Q: What does r²SCAN ΔSCF on HSE06 geometries give for a Ge atom (bonded to 4 O at 1.75 to 1.78 Å; 4.8 Å into the amorphous GeO2 from the interface) in a stack of GeO2 on Ge(001) (remark: atoms' shifts narrowly missed their lab check; one small model of the interface; a final state kept from drawing electrons into an empty level; includes this model's interface dipole)?
A: The Ge 2p BE shift (reference: mean Ge⁰ peak position inside the Ge layer) is 2.51 eV.

Task: estimate the PBEsol ΔSCF on HSE06 geometries result for a Ge atom (bonded to 3 Si at 2.38 to 2.48 Å; 0.0 Å from the defect's centre; 0.4 Å into the Si0.75Ge0.25 from the interface) at a Ge dangling bond (backed by three Si) (charge -1; 0.4 Å into the Si0.75Ge0.25 from the interface) in a stack of SiO2 on fully relaxed (001) Si0.75Ge0.25 (remark: atoms' shifts narrowly missed their lab check; one small model of the interface; the alloy is an ordered stand-in).
Answer: Ge 2p XPS chemical shift relative to the average binding energy inside defect-free Si0.75Ge0.25 -1.15 eV, initial-state (IS) core-level shift ΔE_IS of Ge 2p, with the mean binding energy inside the defect-free Si0.75Ge0.25 taken as zero -1.32 eV and screening contribution to the Ge 2p core-level shift, referenced to the average inside the Si0.75Ge0.25 without the defect 0.17 eV